With HSE06-D3(BJ)//r2SCAN+rVV10, we obtain for the etch step (*Si)2(*SiF)SiF + HF(g) → (*Si)2SiF2 + *SiHF (HF breaking the Si-Si dimer bond; biaxially strained by -2%) on Si(100)-(2×1), with one F on each dimer atom (1.14 nm² cell) (remark: its k-points omit Γ, so the gap may be too wide) a computed gap between the highest occupied and lowest unoccupied levels of the thin slab before reaction, including surface states of 1.87 eV, a slab valence band maximum (VBM) including surface states, relative to vacuum, before reaction of -6.96 eV, a lowest unoccupied level of the slab relative to the vacuum level before reaction of -5.09 eV, a computed E$_{gap}$ (thin slab, incl. surface states, TS) of 1.84 eV and a computed band gap of the thin slab with adsorbed products, including surface states of 1.84 eV. Calculations on the etch step (*N)2(*NH)SiF + HF(g) + HF(g) → (*N)2SiF2···*NH2 + HF(g) (HF adding across the Si-N back bond (to *NH), with a second HF as the proton's relay) on β-Si3N4(0001) with 6.0 OH and 6.0 NH per nm² (1.50 nm² cell) with r2SCAN+rVV10 (remark: one edge is a state of the slab's back; the surface is metastable, as it has a lower form) yield a computed gap between the highest occupied and lowest unoccupied levels of the thin slab before reaction, including surface states of 4.62 eV and a computed HOMO–LUMO gap of the thin slab after the step (including surface states, any gaseous product removed) of 4.58 eV. Calculations on the etch step (*O)3SiF + HF(g) + iPrOH(g) → (*O)2SiF2 + *OH + CH3(CH(CH3)(OH))(g) (HF breaking the Si-O back bond, with iPrOH as the proton's relay) on α-cristobalite SiO2(101) with 4.9 single silanols per nm² (1.63 nm² cell) with HSE06-D3(BJ)//r2SCAN+rVV10 yield a computed gap between the highest occupied and lowest unoccupied levels of the thin slab before reaction, including surface states of 7.75 eV, a slab valence band maximum (VBM) including surface states, relative to vacuum, before reaction of -9.16 eV, a lowest unoccupied level of the slab relative to the vacuum level before reaction of -1.41 eV, a computed E$_{gap}$ (thin slab, incl. surface states, TS) of 7.39 eV, a computed HOMO–LUMO gap of the thin slab after the step (including surface states, any gaseous product removed) of 7.81 eV and a position of the slab's highest occupied electronic level after the step and loss of any gaseous product (vacuum level set to zero) of -9.35 eV. Calculations on the etch step (*Si)Ge(OH)3 + H2O(g) → *SiH + Ge(OH)4(g) (H2O breaking the last Ge-Si back bond; once the site has reacted with 2 H2O) on dimerized Si$_{0.5}$Ge$_{0.5}$(100)-(2×1) with all dimer atoms singly capped by hydrogen (at the Ge that starts bonded to O at 1.78, O at 1.79, O at 1.80 and Si at 2.39 Å, whose 2.39 Å bond breaks, 1.22 nm² cell) with HSE06-D3(BJ)//r2SCAN+rVV10 (remark: its k-points omit Γ, so the gap may be too wide; one random arrangement of the alloy) yield a computed gap between the highest occupied and lowest unoccupied levels of the thin slab before reaction, including surface states of 2.18 eV, a slab valence band maximum (VBM) including surface states, relative to vacuum, before reaction of -5.21 eV and a lowest unoccupied level of the slab relative to the vacuum level before reaction of -3.03 eV.